First-principles data

[PET-OMat-S (machine-learned potential)] MnAl2TiO6 (R3): lowest Γ-point phonon frequency excluding acoustic modes (imaginary reported as negative) = 150.1 cm-1